BN (boron nitride) in F-43m, intrinsic SF on (111), ε⊥ = −3% (tension positive), energies as enthalpies at the resulting constant normal stress, period 47 Å by HSE06 on r²SCAN geometries (remark: not checked against measurements) -> calculated Eg without the fault 5.700 eV
BAs (boron monoarsenide) in F-43m, antiphase boundary with (110) as its boundary plane, one fault every 30 Å, translated parallel to the plane from the ideal position, compressed 3% perpendicular to it at constant stress, mechanical work included by TASK on r²SCAN geometries (remark: not checked against measurements) -> calculated Eg without the fault 1.251 eV